ωB97X-D3(BJ) gives the reactant complex of the gas-phase protolysis MoH2(EtCp)2 + HCOOH → MoH(EtCp)2(HCOO) + H2 (singlet) a Mo–H distance (bond broken in the reaction) of 1.68 Å, a Mayer bond order of the reaction's scissile Mo–H bond of 0.83, a H–O distance (bond broken in the reaction) of 1.00 Å, a Mayer bond order of the reaction's scissile H–O bond of 0.88, a molybdenum–oxygen distance for the bond that the reaction forms of 3.65 Å and a Mayer bond order for the molybdenum–oxygen bond established in the course of the reaction of 0.00.